Computed values

TiNbMnRu [P4mm] | r²SCAN+rVV10 | average volume per atom: 14.3 Å^3/atom
L12 VIr3, iron atom occupying an iridium lattice site (Fe(Ir)), with 8.33% iron | PBEsol+DMFT | max. long-lived d moment (PM state): 0.974 Bohr magnetons | instantaneous d-shell moment (maximum over sites): 2.026 Bohr magnetons